PBE0-D3(BJ) predicts that the gas-phase reaction SnCl3(NHEt) → SnCl3(NH2) + C2H4 (remark: not checked against measurements) has a reaction enthalpy change, ΔH_rxn (298 K) of 83.3 kJ/mol and an entropy of reaction at 298 K and 1 bar of 168 J/(mol K). ωB97M(2)//PBE0-D3(BJ) predicts that the gas-phase reaction Al(CH3CH(CH2)CH3)2(CH2CHCH2) → Al(CH3CH(CH2)CH3)(CH2CHCH2) + CH3CH(CH2)CH3 (remark: not checked against measurements) has a molar enthalpy of reaction at 298 K of 321.8 kJ/mol. ωB97M(2)//PBE0-D3(BJ) gives the gas-phase reaction cyclo[CH(CH(CH3)2)CH2CH2CH(CH3)CH2CH2] → cyclo[CH(CH(CH3)2)CH2CH2CH(CH3)CHCH] + H2 (remark: not checked against measurements) a molar enthalpy of reaction at 298 K of 118.5 kJ/mol. ωB97M-V//ωB97X-D3(BJ) predicts that the gas-phase reaction Si(CH3)3(N(CH3)2) + cyclo[OSiH2OSiH2OSiH2] → Si(CH3)3(OSiH2OSiH2OSiH2N(CH3)2) (second reactant: a molecular model of a siloxane ring of three Si; surface modeled: silica) (remark: not checked against measurements) has an enthalpy change from reactants to products at 298 K of -52.5 kJ/mol, a reaction free energy ΔG at 100 °C and 1 bar of 7.1 kJ/mol, a reaction free energy ΔG at 200 °C and 1 bar of 24.3 kJ/mol, a reaction free energy ΔG at 300 °C and 1 bar of 41.4 kJ/mol and a reaction free energy ΔG at 400 °C and 1 bar of 58.5 kJ/mol. r²SCAN-D4//PBE0-D3(BJ) gives the gas-phase reaction CH3CH(CH3)OH → CH3C(CH3)OH + H (remark: not checked against measurements) a molar enthalpy of reaction at 298 K of 364.9 kJ/mol. r²SCAN-D4//PBE0-D3(BJ) gives the gas-phase reaction Al(MeCp)I2 → AlHI2 + cyclo[C(CH2)CHCHCHCH] (remark: not checked against measurements) a molar enthalpy of reaction at 298 K of 209.1 kJ/mol. optB88-vdW//PBE0-D3(BJ) predicts that the gas-phase reaction CH2CHI → CH2CH + I has a molar enthalpy of reaction at 298 K of 265.3 kJ/mol. ωB97M-V//ωB97X-D3(BJ) predicts that the gas-phase reaction Si(CH3)3(N(CH3)2) + Si(OOH)(OSiH3)3 → Si(CH3)3(OOSi(OSiH3)3) + HN(CH3)2 (second reactant: a molecular model of a hydroperoxide; surface modeled: silica) (remark: not checked against measurements) has an enthalpy change from reactants to products at 298 K of -61.4 kJ/mol, a reaction free energy ΔG at 100 °C and 1 bar of -51.7 kJ/mol, a reaction free energy ΔG at 200 °C and 1 bar of -48.7 kJ/mol, a reaction free energy ΔG at 300 °C and 1 bar of -45.6 kJ/mol and a reaction free energy ΔG at 400 °C and 1 bar of -42.5 kJ/mol. PBE0-D3(BJ)//ωB97X-D3(BJ) gives the bimolecular gas-phase exchange Ga(C2H5)3 + SiH2Cl2 → Ga(C2H5)2Cl + SiH2ClCH2CH3 (remark: not checked against measurements) an enthalpy change from reactants to products at 298 K of -74.1 kJ/mol. rev-vdW-DF2//PBE0-D3(BJ) gives the gas-phase reaction Al(CH3CH(CH2)CH3)2(N(CH3)2) → Al(CH3CH(CH2)CH2)(CH3CH(CH2)CH3) + HN(CH3)2 (remark: not checked against measurements) a molar enthalpy of reaction at 298 K of 183.9 kJ/mol. PBE0-D3(BJ) predicts that the gas-phase reaction V(OMe)4 + H2O → V(OH)(OMe)3 + MeOH (remark: not checked against measurements) has a reaction enthalpy change, ΔH_rxn (298 K) of 13.3 kJ/mol and an entropy of reaction at 298 K and 1 bar of 18 J/(mol K). ωB97M-V//ωB97X-D3(BJ) predicts that the gas-phase addition MoO2Cl2 + BH3 → MoH(O)(BH2O)Cl2 (remark: not checked against measurements) has an enthalpy change from reactants to products at 298 K of -85.2 kJ/mol, a reaction free energy ΔG at 100 °C and 1 bar of -36.4 kJ/mol, a reaction free energy ΔG at 200 °C and 1 bar of -22.8 kJ/mol, a reaction free energy ΔG at 300 °C and 1 bar of -9.3 kJ/mol and a reaction free energy ΔG at 400 °C and 1 bar of 4.1 kJ/mol. CCSD(T)//PBE0-D3(BJ) predicts that the gas-phase reaction PtO2 → Pt + O2 (remark: not checked against measurements; spin-orbit coupling is treated only roughly; a ground state's spin is unsure; the program warned about an electronic state) has a molar enthalpy of reaction at 298 K of 368.3 kJ/mol. PW6B95-D3(BJ)//ωB97X-D3(BJ) predicts that the bimolecular gas-phase exchange WCl6 + Zn(C2H5)2 → W(C2H5)Cl5 + Zn(C2H5)Cl (remark: not checked against measurements) has an enthalpy change from reactants to products at 298 K of -65.4 kJ/mol. ωB97M-V//PBE0-D3(BJ) predicts that the gas-phase reaction Al(iPr-amd)(C2H5)2 → AlH(iPr-amd)(C2H5) + C2H4 (iPr-amd: N,N'-diisopropylacetamidinate) (remark: this method missed its lab check) has a molar enthalpy of reaction at 298 K of 123.7 kJ/mol. CCSD(T)//PBE0-D3(BJ) gives the gas-phase reaction NbH3Cp2 → NbH2Cp2 + H (remark: not checked against measurements) a molar enthalpy of reaction at 298 K of 260.7 kJ/mol. r²SCAN-D4//ωB97X-D3(BJ) gives the gas-phase oxidative addition of N2H4 to CuCl to form Cu(NH2)2Cl (remark: the same calculation in ωB97M-V missed its lab check on transition metals' reaction enthalpies; spin-contaminated) an enthalpy change from reactants to products at 298 K of -108.2 kJ/mol. optB88-vdW//PBE0-D3(BJ) gives the gas-phase reaction Co(acac)3 → Co(acac)2 + acac (acac: acetylacetonate) (remark: not checked against measurements) a molar enthalpy of reaction at 298 K of 295.5 kJ/mol. ωB97M(2)//PBE0-D3(BJ) gives the gas-phase reaction CoCp2 → Co + [CH]1[CH][CH][CH]([CH]2[CH][CH][CH][CH]2)[CH]1 (remark: not checked against measurements; far from the other functionals; a ground state's spin is unsure) a molar enthalpy of reaction at 298 K of 546.9 kJ/mol. r²SCAN-D4//PBE0-D3(BJ) predicts that the gas-phase reaction WO2HF → WO2 + HF (remark: not checked against measurements) has a reaction enthalpy change, ΔH_rxn (298 K) of 390.2 kJ/mol. r²SCAN-D4//ωB97X-D3(BJ) gives the gas-phase silylation Ti(N(CH3)2)3Cp + Si2H6 → Ti(N(CH3)2)2(SiH3)Cp + SiH3N(CH3)2 (remark: not checked against measurements) an enthalpy change from reactants to products at 298 K of 20.9 kJ/mol. rev-vdW-DF2//PBE0-D3(BJ) predicts that the gas-phase reaction CF2CCHC(CF2)OH → CF2CCC(CF2)OH + H (remark: not checked against measurements) has a molar enthalpy of reaction at 298 K of 368.8 kJ/mol. CCSD(T)//PBE0-D3(BJ) predicts that the gas-phase reaction ZnMe(NMe2) → ZnHMe + MeN=CH2 (remark: not checked against measurements) has a reaction enthalpy change, ΔH_rxn (298 K) of 107.7 kJ/mol. CCSD(T)//ωB97X-D3(BJ) gives the gas-phase oxidative addition RhCp + HCl → RhHCpCl (remark: the same calculation in ωB97M-V missed its lab check on transition metals' reaction enthalpies) an enthalpy change from reactants to products at 298 K of -207.0 kJ/mol. r²SCAN-D4//ωB97X-D3(BJ) gives the gas-phase ligand exchange Ti(N(CH3)2)4 + AlH(CH3)2 → TiH(N(CH3)2)3 + Al(N(CH3)2)(CH3)2 (remark: not checked against measurements) an enthalpy change from reactants to products at 298 K of 2.5 kJ/mol. optB88-vdW//PBE0-D3(BJ) gives the gas-phase reaction CH3C(CH2)NC(CH3)NC(CH3)CH3 → CH3C(CH3)NC(CH3)NH + CH2CCH2 (remark: not checked against measurements) a molar enthalpy of reaction at 298 K of 136.1 kJ/mol. r²SCAN-D4//ωB97X-D3(BJ) predicts that the bimolecular gas-phase exchange MoOCl4 + Al(C2H5)3 → MoO(C2H5)Cl3 + Al(C2H5)2Cl (remark: not checked against measurements) has an enthalpy change from reactants to products at 298 K of -95.3 kJ/mol. PBE0-D3(BJ) predicts that the gas-phase reaction Co(acac)2 → Co(acac)(CH3) + CH3C(O)CHCO (acac: acetylacetonate) (remark: not checked against measurements) has a molar enthalpy of reaction at 298 K of 307.5 kJ/mol and an entropy of reaction at 298 K and 1 bar of 227 J/(mol K). ωB97M-V//ωB97X-D3(BJ) gives the gas-phase reaction Hf(CH3)2Cp2 + C6H5OH → Hf(OC6H5)(CH3)Cp2 + CH4 (second reactant: a molecular model of a phenolic hydroxyl; surface modeled: an oxidised carbon mask, or a resist) (remark: not checked against measurements) an enthalpy change from reactants to products at 298 K of -183.6 kJ/mol, a reaction free energy ΔG at 100 °C and 1 bar of -165.7 kJ/mol, a reaction free energy ΔG at 200 °C and 1 bar of -159.5 kJ/mol, a reaction free energy ΔG at 300 °C and 1 bar of -152.9 kJ/mol and a reaction free energy ΔG at 400 °C and 1 bar of -146.0 kJ/mol. rev-vdW-DF2//PBE0-D3(BJ) predicts that the gas-phase reaction CHCCHCCF2 → CHCCCCF2 + H has a molar enthalpy of reaction at 298 K of 320.2 kJ/mol. ωB97M-V//PBE0-D3(BJ) gives the gas-phase reaction SiH2(NHtBu)2 + NH3 → SiH(NH2)(NHtBu)2 + H2 a reaction enthalpy change, ΔH_rxn (298 K) of -56.7 kJ/mol, a Gibbs free energy of reaction at 298 K and 1 bar of -46 kJ/mol, a Gibbs free energy of reaction at 500 K and 1 bar of -39 kJ/mol and a Gibbs free energy of reaction at 700 K and 1 bar of -34 kJ/mol. RPBE//PBE0-D3(BJ) predicts that the gas-phase reaction HCHO → CO + H2 (remark: not checked against measurements) has a molar enthalpy of reaction at 298 K of 10.5 kJ/mol.